First-principles data

| compound | symmetry | case | functional | remark | result |
|---|---|---|---|---|---|
| triclinic Ca₃RhZn₃ | No. 2 | aluminum replacing zinc (3-fold site), 1 in every 12 substituted | rev-vdW-DF2 | doubtful: it includes the strain energy of another functional's geometry | energy of substitution -0.52 eV |
| triclinic GeSi₃C₃Sn | No. 1 | - | rMS-RPBEl | - | D(E) averaged from about 0.4 eV below to about 0.4 eV above E_F 0.134 states/eV per atom |
| rock-salt lead sulphide | - | (110) slab, 10.4 Å slab | GGA-PBEsol | - | surface energy 0.55 J m⁻² |
| monoclinic PbZrO₃ (lead zirconium oxide) | No. 14 | (010) slab, 11.1 Å slab | GGA-PBEsol | - | CBM depth below vacuum 2.24 eV |
| Zr2IrCo | Cmcm | - | MACE-MPA-0 (machine-learned potential) | - | volume 17.7 Å3/atom |
| tetragonal scheelite bismuth orthovanadate | No. 88 | zinc replacing bismuth, 25% Zn doping | r²SCAN | doubtful: the cells may differ in a second way, such as a distortion that only some of them made, so their differences needn't come from the stated change | avg. dopant–NN distance (8 neighbors) 2.385 Å |
| tetragonal ordered Hg₀.₄Zn₀.₆Te | No. 119 | - | GGA-PBEsol | without LO-TO splitting | ω_max(Γ) 185 1/cm |
| La4HfAs5 | I4 | Sn substituting for As (next to 2 Hf and 4 La), 1 in 15 | vdW-DF-C09 | - | D(E) averaged from about 0.4 eV below to about 0.4 eV above E_F 0.248 states/eV per atom |
| orthorhombic ordered Ga₀.₅Al₀.₅N | No. 29 | (100) slab, 8.2 Å slab | r²SCAN | - | average nearest-neighbour interatomic distance 1.835 Å; z_max − z_min of the slab's atomic positions 6.292 Å; closest atom–atom distance 1.761 Å |
| BaPtZn3 | Cmc21 | (010) surface, 18.0 Å film | N12 | doubtful: the cells may differ in a second way, such as a distortion that only some of them made, so their differences needn't come from the stated change | workfunction 2.52 eV |
| cubic NaSrAs | No. 216 | (110) slab, 15.1 Å slab | SOGGA | - | surface energy 0.57 J m⁻² |
| monoclinic TiCoNi₄Al₄ | No. 8 | (010) slab, 6.1 Å slab | vdW-DF2 | - | D(E) averaged from about 0.2 eV below to about 0.2 eV above E_F 0.676 states/eV per atom |